Calculated properties

Formula & Space group & Theory & Cell volume per atom [Å3/atom] \\
\hline
face-centered cubic Ar & - & rVV10 & 35 \\
ordered Sr$_{0.25}$Ca$_{0.75}$Po & Pm$\bar{3}$m, cubic & LAK & 38 \\